HfSi₂N₄ (Pm) was studied in PBE0@PBE, where its calculated lowest direct band-gap energy E_dir equals 4.527 eV.